Computed values

r²SCAN on r²SCAN+rVV10 geometries run on (0001) surface of β-Si3N4 with NH2 and NH coverages of 6.0 and 6.0 nm⁻², surface N atom (bonded to H and Si, and to Ta of the adsorbate; donating an H bond to N; 0.1 Å above the adsorbate-free surface's top heavy atom) beside intact adsorbed TaCl5, adsorbed at a surface density of 0.67 × 10¹⁴ per cm² (remark: a bond of the surface opens) finished: Bader charge on N in the ground state = -1.72 e, Q_Bader of N (final state, incl. core-hole charge) = -1.45 e
r2SCAN meta-GGA run on gallium nitride, Ca(Ga) defect, charge -1, atom: N with 3 Ga at 1.88 to 1.89 Å and 1 Ca at 2.22 Å, 2.2 Å from the defect finished: ground-state Bader charge of N = -1.67 e, Δq_Bader(N) relative to the pristine bulk = -0.06 e
r²SCAN on r²SCAN+rVV10 geometries run on a-HfO2 with OH coverage of 6.7 nm⁻², N atom (bonded to 2 C and Hf) of intact adsorbed HfCp(NMe2)3, adsorbed at a surface density of 0.84 × 10¹⁴ per cm² (remark: one small patch, and a learned potential made the glass; at best metastable, as a reacted form is lower; a bond of the surface opens) finished: Bader charge on N in the ground state = -1.31 e, Q_Bader of N (final state, incl. core-hole charge) = -1.20 e, Bader electrons gained by the adsorbate upon core-hole creation (overestimates the charge transfer) = 0.13
r²SCAN on r²SCAN+rVV10 geometries run on p(2×2) asymmetric-dimer reconstruction of clean Si(100), N atom (bonded to 3 Si, and to Si of the surface) of intact adsorbed trisilylamine, adsorbed at a surface density of 0.85 × 10¹⁴ per cm² (remark: at best metastable, as a reacted form is lower) finished: Bader charge on N in the ground state = -2.35 e, Q_Bader of N (final state, incl. core-hole charge) = -1.81 e, Bader electrons gained by the adsorbate upon core-hole creation (overestimates the charge transfer) = 0.29